When B12P6As3BiSb2 (Pm) is calculated with GFN1-xTB (tight binding), the directionally averaged hole effective mass (harmonic mean) is 0.231 m0 and the mixing energy relative to B4P2AsSb and B4P2AsBi in the Pmm2 structure is -9.706 meV per atom.
When BaZnOSe (Pm) is calculated with PW91 (remark: doubtful), the directionally averaged hole effective mass (harmonic mean) is 0.677 m0.
We ran r2SCAN+rVV10 on a sheet of PbSeO3 (P21/m) (3 layers) (remark: doubtful) and found that its directionally averaged hole effective mass (harmonic mean) is 2.284 m0.
When P2S3 (No. 2) is calculated with LDA, the directionally averaged hole effective mass (harmonic mean) is 0.967 m0.